Within G0W0@ωB97X-D3(BJ)//ωB97X-D3(BJ), gaseous CaBr (name: calcium monobromide) (remark: not checked against measurements) is found to have an electron binding energy of occupied level 1, numbered downward from the highest with degenerate levels taken together of 6.3 eV, an electron binding energy of occupied level 2, numbered downward from the highest with degenerate levels taken together of 9.9 eV, an electron binding energy of occupied level 3, numbered downward from the highest with degenerate levels taken together of 10.7 eV and an electron binding energy of occupied level 4, numbered downward from the highest with degenerate levels taken together of 22.3 eV.

gaseous Pd(OH)(dmap) (name: (1-dimethylamino-2-propoxo)(hydroxo)palladium) was studied in G0W0@ωB97X-D3(BJ)//ωB97X-D3(BJ) (remark: not checked against measurements), where its electron binding energy of occupied level 1, numbered downward from the highest with degenerate levels taken together equals 8.1 eV, its electron binding energy of occupied level 2, numbered downward from the highest with degenerate levels taken together equals 8.6 eV, its electron binding energy of occupied level 3, numbered downward from the highest with degenerate levels taken together equals 9.1 eV, its electron binding energy of occupied level 4, numbered downward from the highest with degenerate levels taken together equals 9.4 eV, its electron binding energy of occupied level 5, numbered downward from the highest with degenerate levels taken together equals 10.1 eV and its electron binding energy of occupied level 6, numbered downward from the highest with degenerate levels taken together equals 11.1 eV.

gaseous GaH3(NHMe2) (name: (dimethylamine)trihydridogallium) was studied in G0W0@ωB97X-D3(BJ)//ωB97X-D3(BJ), where its electron binding energy of occupied level 1, numbered downward from the highest with degenerate levels taken together equals 10.0 eV.

gaseous SiHFCl (name: chlorofluorosilyl radical) was studied in G0W0@ωB97X-D3(BJ)//ωB97X-D3(BJ) (remark: not checked against measurements), where its electron binding energy of occupied level 1, numbered downward from the highest with degenerate levels taken together equals 9.5 eV, its electron binding energy of occupied level 2, numbered downward from the highest with degenerate levels taken together equals 12.7 eV, its electron binding energy of occupied level 3, numbered downward from the highest with degenerate levels taken together equals 13.0 eV, its electron binding energy of occupied level 4, numbered downward from the highest with degenerate levels taken together equals 13.6 eV, its electron binding energy of occupied level 5, numbered downward from the highest with degenerate levels taken together equals 14.0 eV and its electron binding energy of occupied level 6, numbered downward from the highest with degenerate levels taken together equals 15.9 eV.